First-principles data

Compound & Space group & Functional & States at Fermi level with spin-orbit coupling [per eV per atom] \\
\hline
V$_3$SnC$_2$ & P6$_3$/mmc & r²SCAN & 0.62 \\
AcReN2H & P4/mmm & r²SCAN & 0.24 \\
YInBi2 & P4/mmm & r²SCAN+rVV10 & 0.51 \\
BaPtBi & Imma & r²SCAN+rVV10 & 0.46 \\